DFT results

We ran r²SCAN on TaNbB2 in Amm2 and found that its enthalpy of formation is -0.9 eV per atom.
When Rb$_2$VO$_3$ in Cmce is calculated with r2SCAN+U, the K$_0$ is 36 GPa.
When YCoAl$_2$ in Cmcm is calculated with r²SCAN, the atomic volume is 18 Å³/atom.
We ran r2SCAN with independent particles and HSE06's gap on AgIn$_2$SbTe$_2$ in I$\bar{4}$m2 and found that its polarization anisotropy of the absorption onset is 0.18 eV, its high-frequency dielectric constant ε$_∞$ in the independent-particle approximation is 10.40, its photovoltaic efficiency limit for an absorber thickness of 500 nm is 19.1 % and its absorption coefficient at 589 nm is 15.00 per μm.
When the (411) surface of MoNi8 in I4/mmm is calculated with r²SCAN, the work function φ is 4.8 eV.
We ran r2SCAN, from the elastic constants on BaZnCl$_4$ in Pbcn and found that its v$_L$ (polycrystal) is 3.57 km s⁻¹, its v$_t$ (polycrystal) is 1.82 km s⁻¹ and its Debye temperature θ$_D$ calculated from elastic constants is 197 K.
When Dy$_2$Ti$_2$O$_7$ in Fd$\bar{3}$m is calculated with r2SCAN0, the atomic volume is 11 Å³/atom.
We ran AMSET without the carriers' screening of phonons (r2SCAN's bands fitted to HSE06's, with spin-orbit coupling) on AlSe in P6$_3$/mmc and found that its ratio of POP to total scattering rate for electrons in the pristine crystal at T = 600 K is 88 %, its AMSET n-type PF_best/PF_worst at 600 K and the optimal doping for the best axis is 1.2, its (S²σ)_max along the best-performing axis (n-type, T = 600 K, AMSET) is 22.6 μW/(cm K²), its AMSET n-type conductivity at 600 K for n = 10¹⁹ cm⁻³ is 52 S/cm and its μ$_e$ (n = 10¹⁹ cm⁻³, 600 K, AMSET) is 33 cm² V⁻¹ s⁻¹.